Computed values

r2SCAN+rVV10 predicts that β-Si3N4(10-10) after adsorption of 4.5 chlorine atoms per nm² on the clean surface (1.32 nm² cell) (remark: a rebuilt layer, which a real surface needn't reach) has a highest occupied state of the slab's upper half relative to the vacuum level of -6.58 eV and a conduction band minimum of the slab's upper half relative to vacuum of -3.60 eV. HSE06//r2SCAN+rVV10 gives initially bare AlN(10-10), after replacing 3.2 N per nm² by 3 Br each (0.93 nm² cell) (remark: a rebuilt layer, which a real surface needn't reach) a highest occupied state of the slab's upper half relative to the vacuum level of -7.08 eV and a conduction band minimum of the slab's upper half relative to vacuum of -2.68 eV. r2SCAN+rVV10 predicts that initially bare amorphous InGaZnO4, after adsorbing 1.7 HCl per nm² (1.16 nm² cell) (remark: a rebuilt layer, which a real surface needn't reach; one patch of a glass that a learned potential made) has a highest occupied state of the slab's upper half relative to the vacuum level of -7.23 eV and a conduction band minimum of the slab's upper half relative to vacuum of -5.47 eV. r2SCAN+rVV10 predicts that OH-terminated β-Ga2O3(010) (5.8 terminal and 5.8 bridging groups per nm²) with 2.9 HCl adsorbed per nm² (1.37 nm² cell) has a highest occupied state of the slab's upper half relative to the vacuum level of -7.25 eV and a conduction band minimum of the slab's upper half relative to vacuum of -3.79 eV.